Zr2NbGe2 in P4/mbm | SevenNet-l3i5 (machine-learned potential) | lowest zone-centre optic mode frequency (negative when imaginary): 88.33 cm-1
PbGe3S2Te2 in R-3m | MACE-MPA-0 (machine-learned potential) | lowest zone-centre optic mode frequency (negative when imaginary): -68.04 cm-1
Ti2TaNbNi2Si10 in I4/mmm | SevenNet-l3i5 (machine-learned potential) | lowest zone-centre optic mode frequency (negative when imaginary): -78.35 cm-1
LiAgSnN2 in P-4m2 | DFT (PBEsol) | lowest zone-centre optic mode frequency (negative when imaginary): 14.48 cm-1
Pd7Si in Fm-3m | PET-OMat-S (machine-learned potential) | lowest zone-centre optic mode frequency (negative when imaginary): -81.20 cm-1
La4Zn3Cu in Pmm2 | PET-OMat-S (machine-learned potential) | lowest zone-centre optic mode frequency (negative when imaginary): 24.34 cm-1
C15H7Cl2N4O2 in P21/c, under an applied pressure of 2 GPa | PET-MAD-S 1.6+D3(BJ) (machine-learned potential) | lowest zone-centre optic mode frequency (negative when imaginary): 29.04 cm-1
CdI2-type hafnium ditelluride | rev-vdW-DF2 | lowest zone-centre optic mode frequency (negative when imaginary): 96.23 cm-1
IrCu11 in P-62m | SevenNet-l3i5 (machine-learned potential) | lowest zone-centre optic mode frequency (negative when imaginary): 64.30 cm-1
BaMgAg2P2O8 in P-3 | SevenNet-0 (machine-learned potential) | lowest zone-centre optic mode frequency (negative when imaginary): 50.88 cm-1
TaW2Ti4Cu2 in C2/m | DFT (PBEsol) | lowest zone-centre optic mode frequency (negative when imaginary): 98.38 cm-1
Al5MoRh4 in P4/mmm | PET-OMat-S (machine-learned potential) | lowest zone-centre optic mode frequency (negative when imaginary): 74.08 cm-1
MgMnF6 in P312 | DFT (PBEsol) | lowest zone-centre optic mode frequency (negative when imaginary): 145.4 cm-1
SrY2H8 in P4/mmm | SevenNet-l3i5 (machine-learned potential) | lowest zone-centre optic mode frequency (negative when imaginary): 94.68 cm-1
C14F8S2 in P21/c | rVV10 | lowest zone-centre optic mode frequency (negative when imaginary): 28.70 cm-1
Sr2TiIrO6 in C2/m | MACE-MPA-0 (machine-learned potential) | lowest zone-centre optic mode frequency (negative when imaginary): 42.01 cm-1